First-principles data

crystal; symmetry; case; functional; result
Hf₃Ru₂; P3̄, no. 147; -; r²SCAN; density of electronic states g(E) within roughly 0.4 eV on either side of the Fermi level 0.725 states/eV per atom
ordered Cd₀.₅Hg₀.₅Cl₂; C2/m, no. 12; isolated sheet, 2-layer; r2SCAN+D3(BJ); ionisation energy 8.0 eV
Zn2AsI; P3m1; (11-20) surface, 4.2 Å film; PBEsol; ionisation energy 5.7 eV
Al₃N₂P; P3m1, no. 156; carbon atom occupying a nitrogen lattice site (site 4 of 4), 25% C substitution; WC; density of electronic states g(E) within roughly 0.4 eV on either side of the Fermi level 0.121 states/eV per atom